| crystal | symmetry | case | theory | remark | result |
|---|---|---|---|---|---|
| Mg2SSe | P3m1 | - | r2SCAN | - | VRH shear modulus G 19.23 GPa; VRH Young's modulus 51.67 GPa; second-order elastic constant C11 83.22 GPa; second-order elastic constant C12 45.50 GPa; second-order elastic constant C13 38.67 GPa |
| SiGe | P3m1, trigonal | - | PBEsol | - | VRH shear modulus G 56.88 GPa; VRH Young's modulus 138.4 GPa; second-order elastic constant C11 165.7 GPa; second-order elastic constant C12 47.14 GPa; second-order elastic constant C13 31.71 GPa |
| V11Mn | Immm | - | PET-OMat-S (machine-learned potential) | - | VRH shear modulus G 19.76 GPa; VRH Young's modulus 57.17 GPa; polycrystalline Poisson's ratio ν (Hill average) 0.447; aggregate compressional wave velocity VP 5.623 km s⁻¹; shear sound speed (polycrystalline) 1.746 km s⁻¹; elastic Debye temperature θD 251.0 K |
| ScAgLiAl | F-43m, cubic | - | HSE06 | - | VRH shear modulus G 54.36 GPa; VRH Young's modulus 132.6 GPa; second-order elastic constant C11 118.4 GPa; second-order elastic constant C12 59.16 GPa; second-order elastic constant C44 81.56 GPa; polycrystalline Poisson's ratio ν (Hill average) 0.220 |
| MgGa2O4 | Cmce, orthorhombic | - | MACE-MPA-0 (machine-learned potential) | - | VRH shear modulus G 63.48 GPa; VRH Young's modulus 161.5 GPa; polycrystalline Poisson's ratio ν (Hill average) 0.272; aggregate compressional wave velocity VP 6.513 km s⁻¹; shear sound speed (polycrystalline) 3.643 km s⁻¹; elastic Debye temperature θD 538.1 K |
| Ru2VO6 | Cmmm, orthorhombic | - | SevenNet-l3i5 (machine-learned potential) | doubtful: it relaxed to a cell whose proportions differ from the given one's by over 8% | VRH shear modulus G 65.01 GPa; VRH Young's modulus 173.5 GPa; ΔE relative to the P42/mnm configuration 3.198 meV atom⁻¹; polycrystalline Poisson's ratio ν (Hill average) 0.334; aggregate compressional wave velocity VP 6.580 km s⁻¹; shear sound speed (polycrystalline) 3.282 km s⁻¹ |
| HoCsSe2 | R-3m, rhombohedral | - | PET-OMat-S (machine-learned potential) | - | VRH shear modulus G 21.64 GPa; VRH Young's modulus 53.77 GPa; second-order elastic constant C11 64.80 GPa; second-order elastic constant C12 17.62 GPa; second-order elastic constant C13 20.02 GPa; second-order elastic constant C33 68.67 GPa |
| RbKTiCl6 | I-4, tetragonal | in the RbKZrCl6 lattice | PET-OMAD-S+D3(BJ) (machine-learned potential) | - | VRH shear modulus G 6.82 GPa; VRH Young's modulus 16.86 GPa; second-order elastic constant C11 26.47 GPa; second-order elastic constant C12 3.09 GPa; second-order elastic constant C13 6.70 GPa; second-order elastic constant C33 13.07 GPa |
| FeAg3 | Pm-3m, cubic | - | PET-OMat-S (machine-learned potential) | not the ground state | VRH shear modulus G 15.56 GPa; VRH Young's modulus 44.33 GPa; second-order elastic constant C11 104.0 GPa; second-order elastic constant C12 95.53 GPa; second-order elastic constant C44 34.21 GPa; polycrystalline Poisson's ratio ν (Hill average) 0.425 |
| CoNi2 | C2/m, monoclinic | - | MEAM (force field) | - | VRH shear modulus G 90.22 GPa; VRH Young's modulus 235.0 GPa; polycrystalline Poisson's ratio ν (Hill average) 0.302; aggregate compressional wave velocity VP 5.990 km s⁻¹; shear sound speed (polycrystalline) 3.188 km s⁻¹; elastic Debye temperature θD 476.9 K |
| SrCuBi | P-6m2 | - | PET-MAD-S 1.6 (machine-learned potential) | - | VRH shear modulus G 29.13 GPa; VRH Young's modulus 72.03 GPa; second-order elastic constant C11 100.4 GPa; second-order elastic constant C12 32.14 GPa; second-order elastic constant C13 20.41 GPa; second-order elastic constant C33 71.88 GPa |
| TiNb2AlC2 | P63/mmc | - | PET-OMAD-S (machine-learned potential) | - | VRH shear modulus G 116.3 GPa; VRH Young's modulus 285.5 GPa; second-order elastic constant C11 311.5 GPa; second-order elastic constant C12 85.49 GPa; second-order elastic constant C13 117.0 GPa; second-order elastic constant C33 307.6 GPa |